Compound & Symmetry & System & Theory & Remark & Result & measured \\
\hline
CdIn2Se4 & I-42m & at 4.5 GPa & PBE & - & calculated VBM–CBM gap 0.72 eV & CdIn2Se4 (phase not stated) at ambient pressure: band gap 1.55 eV (298 K) \\
CdZn2In2O6 & R3m, rhombohedral & - & SevenNet-0 (machine-learned potential) & - & bulk modulus B 127 GPa & - \\
InAl2BN4 & Pm, monoclinic & - & HSE06 & - & calculated direct band gap 3.413 eV & - \\
Co2CrSi & Fm-3m & - & PBE & - & mass density 7.351 g/cm^3; mean NN distance 2.440 angstrom; lattice parameter a 5.634 angstrom; average distance from the Cr site to its 8 nearest neighbors 2.440 angstrom & - \\
AuCrO2 & C2/m & - & PET-OMat-S (machine-learned potential) & doubtful & volume per atom 12.6 Å³/atom & - \\
PbSnC2 & P-4m2, tetragonal & - & PET-OMAD-S (machine-learned potential) & - & isotropic shear modulus μ (Hill approximation) 65.07 GPa; aggregate Young's modulus Y (VRH) 163.7 GPa; elastic tensor component C11 213.4 GPa; elastic tensor component C12 39.56 GPa; elastic tensor component C13 84.52 GPa; elastic tensor component C33 169.3 GPa & - \\
MnFePtNi & Pmmm, orthorhombic & - & PBEsol & - & lattice parameter a 3.639 angstrom; lattice parameter b 3.662 angstrom; c 3.679 angstrom; mass density 12.35 g/cm^3; mean NN distance 2.581 angstrom & - \\
ordered AgGa0.5Al0.5O2 & C2/m, monoclinic & pressure: 5 GPa & PBEsol & - & electron effective mass m* 0.26 mₑ & - \\
ordered AgCl0.5Br0.5 & P4/nmm, tetragonal & - & PET-MAD-S 1.6 (machine-learned potential) & - & volume per atom 22.9 Å³/atom & - \\
Cd & P6/mmm & - & r2SCAN & - & calculated VBM–CBM gap 0.00 eV & Cd (P63/mmc): band gap 0 eV (a metal, no gap) \\
L12 Fe3Al & Pm-3m, cubic & magnetic ordering: ferromagnetic & r2SCAN+rVV10 & - & net magnetic moment μ 1.79 μB/atom & Fe3Al (Fm-3m): saturation moment per atom 1.3 μB \\
ordered W0.5Mo0.5Se2 & Pm, monoclinic & - & rev-vdW-DF2 & - & volume per atom 21.4 Å³/atom & - \\
BiSbSe3 & R3m, rhombohedral & - & r2SCAN & - & volume per atom 27.2 Å³/atom & - \\
HfSnSSe3 & P3m1, trigonal & - & PBE+D3(BJ) & doubtful: the gap is so narrow that the bands may be inverted & electron effective mass m* 0.37 mₑ & - \\
α-Ga4GeO8 & C2/m & +2.25% shear strain between [010] and [001] & r2SCAN & - & directionally averaged hole effective mass (harmonic mean) 3.175 mₑ; elastic strain energy 1.592 meV/atom; shear component of the stress tensor 2.056 GPa & - \\
Cu2ZnPbS4 & I-42m & - & r2SCAN+D3(BJ) & - & density of states within about 0.2 eV of the Fermi energy 0.240 states/eV per atom & - \\
ε-CoSi & - & - & PBE & - & lattice parameter a 4.431 angstrom; mass density 6.645 g/cm^3; mean NN distance 2.316 angstrom & a = 4.447 Å (FeSi type (B20), X-ray diffraction), density 6.5 g/cm³ (B20) \\
BaCoSnTe4 & I-4, tetragonal & - & PBE & - & net magnetic moment μ 0.43 μB/atom & - \\
GeSb2Se4 & I-4m2, tetragonal & - & PBE & - & volume per atom 26.6 Å³/atom & - \\
2H-SiC & - & starting from the wurtzite structure & PBE & doubtful: it includes the strain energy of another functional's geometry & formation energy -0.24 eV atom⁻¹ & SiC (β, cubic, F-43m): formation enthalpy -65.3 kJ/mol (298 K) \\
ZrWS4 & P-6m2, hexagonal & - & GFN1-xTB (tight binding) & doubtful: it relaxed to a cell whose proportions differ from the given one's by over 8% & volume per atom 19.0 Å³/atom & - \\
In3As2Sb & I-4m2, tetragonal & - & MACE-MPA-0 (machine-learned potential) & - & formation energy -0.19 eV atom⁻¹ & - \\
theta-Ni2Si & P6_3/mmc, hexagonal & - & vdW-DF-cx & - & density of states within about 0.2 eV of the Fermi energy 0.570 states/eV per atom & - \\
Ag2Cu3 & R-3m, rhombohedral & applied [1-100]–[0001] shear of +2.25% & TPSS & - & density of states within about 0.2 eV of the Fermi energy 0.285 states/eV per atom & - \\
Mn3SeO6 & R-3 & - & PBE & - & net magnetic moment μ 1.30 μB/atom & - \\
PdPt2Co3O6 & C2/m, monoclinic & pressure: 8 GPa & r2SCAN & - & density of states within about 0.4 eV of the Fermi energy 0.187 states/eV per atom & - \\
BaCd2Sb2 & P-3m1, trigonal & - & PET-OMAD-S (machine-learned potential) & - & wavenumber of the lowest-lying optical phonon at the Brillouin zone centre (negative if imaginary) 38.43 cm^-1 & - \\
ordered Cd0.8Hg0.2Se & I-4m2, tetragonal & - & CHGNet 0.3.0 (machine-learned potential) & - & volume per atom 30.1 Å³/atom & - \\
Ti2PtSe2Te4 & P3m1, trigonal & -4.5% strain along the [11-20] axis, no transverse cell relaxation & rev-vdW-DF2 & doubtful: the k-mesh, or the interpolation on it, may be too coarse & density of states within about 0.2 eV of the Fermi energy 0.513 states/eV per atom & - \\
Cs2AgInI6 & Fm-3m & - & r2SCAN+D3(BJ)+SOC & - & calculated VBM–CBM gap 0.00 eV & - \\
ordered CuI0.25Cl0.75 & P-43m, cubic & -3% biaxial strain in (111), no Poisson relaxation & r2SCAN & - & mean NN distance 2.316 angstrom; d_min(I–first shell) 2.489 angstrom; maximum first-shell I–neighbour separation r_max 2.558 angstrom & - \\
RuPdSi2 & P2_1, monoclinic & - & SevenNet-l3i5 (machine-learned potential) & - & bulk modulus B 213 GPa & - \\